First-principles data

| formula | space group | case | functional | remark | quadrupole coupling eQVzz/h of ⁹Be [MHz] | field-gradient asymmetry η |
|---|---|---|---|---|---|---|
| 4H-silicon carbide | P6_3mc | aluminum–beryllium defect pair (Al_Si–Be_Si), 4H polytype, charge -1, spin 1, on the hexagonal site of Si and the hexagonal site of Si, about C1 symmetry, nucleus: Be with 3 C at 1.78 to 1.90 Å, part of the defect, 2.19 Å from the atom with the most spin | HSE06 | the ground state is unsure; the sign means little, as η is near 1 | -1.28 | 0.98 |